{"formula": "amorphous InGaZnO4 of low density (5.24 g/cm³)", "case": "O atom (bonded to 2 Ga and 1 Zn; 2.80 Å from the defect) at an O vacancy (charge +2; the missing O was bonded to 2 In and 1 Zn; nearest metals In at 2.0 Å, In at 2.1 Å, Zn at 2.3 Å, Ga at 3.1 Å and Zn at 3.2 Å)", "xc": "r2SCAN meta-GGA", "remark": "not checked against measurements; a learned potential made the glass; includes a lasting rearrangement of the glass; without the cell's charged background, about 0.2 eV higher per unit of positive charge; with the core hole its sign may differ", "initial-state O 1s binding-energy shift (relative to its element's mean in the defect-free film) [eV]": 0.34, "initial-state O 1s binding-energy shift (relative to the same atom without the defect) [eV]": 0.60}
{"formula": "hydroxyl-covered monoclinic HfO2(-111) with OH densities of 2.3 nm⁻² (terminal) and 2.3 nm⁻² (bridging)", "case": "N atom (in C6H16HfN2; bonded to 2 C and Hf, and to Hf of the surface) of the adsorbed product of the step O-H* + O-Hf(NEtMe)3* → (O)2Hf(NEtMe)2* + HNEtMe (earlier: Hf(NEtMe)4 binds at O-H and loses NEtMe as HNEtMe), coverage 0.76 per nm²", "xc": "r2SCAN+rVV10", "remark": "the product may have lower forms", "shortest bond length N-C [Å]": 1.47, "longest bond length N-C [Å]": 1.49, "bond length N-Hf [Å]": 2.23, "bond length N-Hf (to the surface) [Å]": 2.35, "height above the adsorbate-free surface's top heavy atom [Å]": 0.6}
{"formula": "the aqueous oxidation of the Si-Si bond of SiH2(OH)-SiH3 (a cluster model of silicon) by H2O2", "case": "3 further explicit waters, etchant at 1 mol/L, multistep oxidation", "xc": "LC-ωPBE-D3(BJ)/SMD//B3LYP-D4", "remark": "this method missed its lab check; the change with temperature is unreliable", "log10 of the Eyring rate per bond in s⁻¹ (80 °C, 1 mol/L of etchant)": -4.8}
{"formula": "the aqueous cleavage of the Ge-O bond of GeH2(SiH3)-OH (a cluster model of SiGe) by OH⁻", "case": "3 further explicit waters, etchant at 1 mol/L, associative path", "xc": "r2SCAN-D4/SMD//B3LYP-D4", "remark": "this method missed its lab check; the change with temperature is unreliable", "log10 of the Eyring rate per bond in s⁻¹ (80 °C, 1 mol/L of etchant)": 6.5}
{"formula": "Ge–H oxidation reaction between the germanium model cluster GeH(GeH3)2-H and H2SO5 in water", "case": "3 further explicit waters, etchant at 1 mol/L, its parts already together, one-step oxidation", "xc": "r2SCAN-D4/SMD//B3LYP-D4", "remark": "this method missed its lab check; the change with temperature is unreliable; B3LYP-D4 and ωB97M-V disagree, so the saddle may be misplaced; ωB97M-V's barriers for Ge and SiGe are far above those from measured etch rates", "log10 of the Eyring rate per bond in s⁻¹ (80 °C, 1 mol/L of preassociated etchant)": 2.2, "log10 of the Eyring rate per bond in s⁻¹ (130 °C, 1 mol/L of preassociated etchant)": 2.5}
{"formula": "the gas-phase dissociation SiMe3(Me-amd) → SiMe2(Me-amd) + CH3", "case": "Me-amd: N,N'-dimethylacetamidinato", "xc": "B2GP-PLYP-D3(BJ)//ωB97X-D3(BJ)", "remark": "not checked against measurements", "bond dissociation energy at 0 K [eV]": 3.51}
{"formula": "the reaction WCp2* + H* → W(Cp)* + CpH* on W(110)", "xc": "optB88-vdW//rev-vdW-DF2", "remark": "this method puts whole depositions too far uphill", "reaction energy (each species adsorbed separately) [eV]": 0.56}
{"formula": "wurtzite GaN with Mg on 16.7% of the cation sites and Si on 16.7% of the cation sites", "case": "(0001) film at -2% biaxial strain, one quasi-random Ga32Mg8Si8N48 cell, single domain", "xc": "r2SCAN meta-GGA", "remark": "not checked against measurements", "piezoelectric constant e33 [C/m²]": 0.57, "piezoelectric constant e31 [C/m²]": -0.61, "piezoelectric constant e15 [C/m²]": -0.41, "piezoelectric constant e31,f of a clamped film [C/m²]": -0.75}
{"formula": "amorphous In2O3 (a-In2O3)", "case": "O atom (neighbours In at 2.10 Å (which has 5 O), In at 2.25 Å (6 O), In at 2.25 Å (6 O), In at 2.30 Å (6 O)), defect-free, quenched sample 1", "xc": "HSE06 ΔSCF on r2SCAN geometries", "remark": "not checked against measurements; a learned potential made the glass", "core-level O 1s binding-energy shift (relative to its element's mean in the defect-free film) [eV]": -0.03}
{"formula": "elementary step CHCCH* → CHCC* + H* at the Co/Si-terminated (110) surface of CoSi2", "xc": "harmonic transition-state theory on optB88-vdW//rev-vdW-DF2", "remark": "the same calculation in rev-vdW-DF2 missed its lab check on barriers", "log10 of the forward rate constant in s⁻¹ (200 °C)": 5.5, "log10 of the forward rate constant in s⁻¹ (300 °C)": 6.9, "log10 of the forward rate constant in s⁻¹ (400 °C)": 7.9, "log10 of the backward rate constant in s⁻¹ (300 °C, per site at unit coverages)": 7.3}
{"formula": "the Σ3 (110)/(114)[1-10] asymmetric tilt grain boundary in fcc Ag", "xc": "LAK + Landauer transport", "remark": "the same calculation in r2SCAN missed its lab check", "specific resistance [fΩ m²]": 0.0908, "mean electron reflection probability (incident from the (110) grain) [%]": 9.38, "mean electron reflection probability (incident from the (114) grain) [%]": 5.55, "Landauer conductance per area [×10¹⁵ S/m²]": 0.8222}
{"formula": "gaseous Ir(SiH3)(CO)2", "case": "name: dicarbonyl(silyl)iridium", "xc": "ωB97M-V//ωB97X-D3(BJ)", "change in the cation's energy on relaxing from the neutral's geometry [eV]": -0.58, "change in the anion's energy on relaxing from the neutral's geometry [eV]": -0.22}